Computed values

r²SCAN gives HfTa2 (P6_3/mmc) a plasma frequency along the a axis of 3.4 eV and a plasma energy along the c axis of 2.9 eV.
r2SCAN+rVV10 predicts that Cu2HgSe3SnTe (Cm) (absolute temperature 300 K) has a wavenumber below which modes carry 50% of the heat in a polycrystal with 100 nm grains of 39 cm-1 and a wavenumber below which modes carry 90% of the heat in a polycrystal with 100 nm grains of 91 cm-1.
r²SCAN gives C10Cs (Im-3) (absolute temperature 300 K) a κL of 1.3 W/m-K, a lattice thermal conductivity without isotope scattering of 1.5 W/m-K, a lattice thermal conductivity at a grain size of 100 nm of 1.1 W/m-K, a lattice thermal diffusivity of 0.99 mm²/s, a volumetric heat capacity at constant volume of 1.35 MJ/(m³ K) and a heat-capacity-weighted anharmonic linewidth-to-frequency ratio in percent of 0.57.
r2SCAN+rVV10 and HSE06 predicts that Ba2Cl7Gd (P2_1/c) has a static k value of 8.9.
r²SCAN gives O12Ti3Y4 (P-1) (remark: without LO-TO splitting) a highest-frequency Γ mode without LO–TO splitting of 822 cm-1.
HSE06 + SOC gives Ti2Ni2AlSb (I-42d) a 600 K thermoelectric power (TEP) without doping of -377 μV K⁻¹ and a 900 K thermoelectric power (TEP) without doping of -299 μV K⁻¹.
r2SCAN + SOC predicts that holes in SnV4O12 (C2) (remark: The holes are so heavy that they may hop rather than move in bands, which the calculation assumes) has a thermoelectric power at 600 K and a carrier density of 1e+18 cm⁻³ of 789 μV K⁻¹, a thermoelectric power at 600 K and a carrier density of 1e+19 cm⁻³ of 590 μV K⁻¹, a thermoelectric power at 600 K and a carrier density of 1e+20 cm⁻³ of 392 μV K⁻¹ and a thermoelectric power at 600 K and a carrier density of 1e+21 cm⁻³ of 194 μV K⁻¹.
r2SCAN + SOC gives CB electrons in HfNb3O6 (R-3) (remark: The undoped crystal's own electrons and holes change the coefficient by 10 μV/K or more up to 10¹⁸ per cm³ at 900 K, and the second set's often at heavier doping and lower temperature too. Those values hang on the gap, and on giving electrons and holes the same relaxation time. r2SCAN usually makes a gap too narrow. HSE06 gives these bands a gap of 2.00 eV; The electrons are so heavy that they may hop rather than move in bands, which the calculation assumes) a (PF/τ)_max (300 K) of 11 ×10¹⁰ W/(m K² s), a (PF/τ)_max (600 K) of 9.6 ×10¹⁰ W/(m K² s) and a (PF/τ)_max (900 K) of 7.7 ×10¹⁰ W/(m K² s).
r²SCAN gives orthorhombic nickel diselenide (absolute temperature 300 K) a cutoff frequency for 50% of the phonon heat transport of 84 cm-1 and a cutoff frequency for 90% of the phonon heat transport of 143 cm-1.
r2SCAN+U gives Ba2InMoO6 (I4/mmm) a highest phonon frequency ω_max of 799 cm-1, a phonon band center of 284 cm-1, a first-moment Debye temperature of 546 K, a widest phononic band gap of 75 cm-1, a ZPVE of 52.9 meV per atom and a cV(298 K) of 0.357 J/(g K).
r2SCAN + SOC gives electrons in Ba3Ga3TaSi2O14 (P321) a (PF/τ)_max (300 K) of 4.0 ×10¹⁰ W/(m K² s), a (PF/τ)_max (600 K) of 12 ×10¹⁰ W/(m K² s) and a (PF/τ)_max (900 K) of 18 ×10¹⁰ W/(m K² s).
HSE06 + SOC gives p-type transport in O8Se2SrZn (R-3) (remark: The holes are so heavy that they may hop rather than move in bands, which the calculation assumes) a thermoelectric power at 300 K and a carrier density of 1e+18 cm⁻³ of 816 μV K⁻¹, a thermoelectric power at 300 K and a carrier density of 1e+19 cm⁻³ of 618 μV K⁻¹, a thermoelectric power at 300 K and a carrier density of 1e+20 cm⁻³ of 420 μV K⁻¹ and a thermoelectric power at 300 K and a carrier density of 1e+21 cm⁻³ of 224 μV K⁻¹.
r2SCAN+rVV10 gives lanthanum iodide (LaI3) (Cmcm) (absolute temperature 300 K) an a-axis κph within one 100 nm crystallite of 1.6 W/m-K, a b-axis κph within one 100 nm crystallite of 0.32 W/m-K and a lattice contribution to the thermal conductivity along c within one grain of size 100 nm of 1.4 W/m-K.
r2SCAN + SOC gives Ag2CuPSe4 (I-4) (remark: The undoped crystal's own electrons and holes change the coefficient by 10 μV/K or more up to 10¹⁸ per cm³ at 600 K and up to 10¹⁹ at 900 K, and the second set's often at heavier doping and lower temperature too. Those values, of which some even have their sign reversed, hang on the gap, and on giving electrons and holes the same relaxation time. r2SCAN usually makes a gap too narrow. HSE06 gives these bands a gap of 1.22 eV) a 600 K thermoelectric power (TEP) without doping of -334 μV K⁻¹ and a 900 K thermoelectric power (TEP) without doping of -218 μV K⁻¹.
r²SCAN predicts that Sr3Sn2O7 (Cmcm) has an orientationally averaged clamped-ion permittivity of 3.76.
r²SCAN gives Ga6IrSr (P4/mmm) a ρ(300 K) of 23.0 μΩ-cm.